Computed values

According to DFT-r2SCAN, trigonal Mg2SeS (P3m1) has a specific isochoric heat capacity c_v at T = 298 K of 0.561 J g⁻¹ K⁻¹.